DFT results

Formula	Space group	Case	Method	Result
La2CoPdC	P4/mmm	neutral antisite palladium on the cobalt sublattice, 30-site supercell	HSE06 hybrid DFT	density of states within about 0.4 eV of the Fermi level 0.380 states/eV per atom
HfZr3O8	P422	-	B3PW91	calculated band gap 5.84 eV
Ti2Rh	I4/mmm	iron dopant on a titanium site, 1 in every 18 substituted	rMS-RPBEl	density of states within about 0.4 eV of the Fermi level 0.676 states/eV per atom; spin polarisation near the Fermi level 10.19 %; net spin moment of the cell 2.844 μB; largest spin moment on one atom 2.823 μB
AlB3P2As2	P3m1	neutral As vacancy (3-fold site), 32-atom cell	r2SCAN meta-GGA	density of states within about 0.4 eV of the Fermi level 0.064 states/eV per atom
Co3Ni2Ag	P-6m2	-	HISS	density of states within about 0.2 eV of the Fermi level 0.304 states/eV per atom; spin polarisation near the Fermi level -33.06 %; largest spin moment on one atom 2.085 μB
ZrCoGa2	Cmcm	neutral nitrogen at an interstitial site, pure-element reservoirs, 32-atom supercell	DFT (PBEsol)	defect formation energy 0.09 eV
La3Pd (1 1 0)	Cmcm	d_slab = 11.0 Å	HSE12	density of states within about 0.4 eV of the Fermi level 0.865 states/eV per atom
Pt5In	P-62m	-	HISS	density of states within about 0.4 eV of the Fermi level 0.721 states/eV per atom